Calculations on YCu2/ZnO (000-1) with r2SCAN with HSE06 band edges (remark: this method failed its lab check) yield a Schottky barrier to the conduction band of -0.40 eV and a Schottky barrier to the valence band of 2.90 eV.
Calculations on a largely disordered BeMo electrode on a-HfO2, with 4.5 interfacial O atoms per nm² with r2SCAN with HSE06 band edges (remark: a learned potential made the glass; doubtful) yield a Schottky barrier to the valence band of 3.926 eV.
With HSE06 with spin–orbit coupling, we obtain for InAs/In0.625Al0.375As0.8125Sb0.1875 on GaSb(001) a CBM of In0.625Al0.375As0.8125Sb0.1875 relative to InAs of 0.491 eV, a VBM of InAs relative to In0.625Al0.375As0.8125Sb0.1875 of -0.043 eV, a calculated energy gap of InAs of 0.263 eV and a calculated energy gap of In0.625Al0.375As0.8125Sb0.1875 of 0.711 eV.
With r2SCAN+rVV10 with HSE06 band edges, we obtain for P63/mmc Ru(0001) on R-3m RbLuS2(0001) (remark: this method failed a lab check: a barrier's change between two metals on one substrate) a Schottky barrier to the conduction band of 3.01 eV and a Schottky barrier to the valence band of 0.22 eV.